crystal & space group & case & theory & calculated bandgap [eV] \\
\hline
GaAl4As2Sb3 & Cm & (010) surface, 8.4 Å film & HSE06 & 1.47 \\